Computed values

At the PBEsol + non-self-consistent spin-orbit coupling on rescaled r2SCAN geometries level, a free-standing 1.35 nm thick (100) film of Ir in Fm-3m (7 atomic layers, 300 K, current along [001]) (remark: not checked against measurements) shows a ballistic conductance normalised to width of 26.0 G₀/nm, an area-specific ballistic conductance G_bal/A of 1.50 ×10¹⁵ S/m², a ballistic conductance per area normalized to the bulk value of 0.771 and a conductivity relative to bulk at the same constant relaxation time of 0.574.

According to RPBE on rescaled r2SCAN geometries, an isolated 0.63 nm thick (110) slab of AlRu in #221 (thickness: 3 atomic layers, top-side adsorbate: ordered O at 7.9 atoms/nm², temperature: 300 K, transport direction: [001]) (remark: not checked against measurements; functionals differ widely on its moments) has a Sharvin conductance per unit width with E_F shifted by -0.2 eV of 11.1 G₀/nm, a Sharvin conductance per unit width with E_F shifted by -0.1 eV of 10.6 G₀/nm, a Sharvin conductance per unit width with E_F shifted by +0.1 eV of 9.01 G₀/nm and a Sharvin conductance per unit width with E_F shifted by +0.2 eV of 7.82 G₀/nm.

According to r2SCAN, an isolated 1.1 nm thick (111) slab of Rh in #225 (thickness: 5 atomic layers, top-side adsorbate: ordered Cl at 8 atoms/nm², temperature: 300 K, transport direction: [1-21]) (remark: not checked against measurements; the adsorbed atoms are so close that they probably repel and overlap) has a Sharvin conductance per unit width with E_F shifted by -0.2 eV of 23.5 G₀/nm, a Sharvin conductance per unit width with E_F shifted by -0.1 eV of 22.3 G₀/nm, a Sharvin conductance per unit width with E_F shifted by +0.1 eV of 21.3 G₀/nm and a Sharvin conductance per unit width with E_F shifted by +0.2 eV of 21.3 G₀/nm.

According to PBEsol on rescaled r2SCAN geometries, an isolated 1.43 nm thick (0001) slab of MoP in #187 (9-atomic-layer slab, Mo termination on both surfaces, 300 K, current ∥ [11-20]) (remark: not checked against measurements) has a ballistic conductance normalised to width of 11.4 G₀/nm, an area-specific ballistic conductance G_bal/A of 0.619 ×10¹⁵ S/m², a ballistic conductance per area normalized to the bulk value of 0.986 and a conductivity relative to bulk at the same constant relaxation time of 0.596.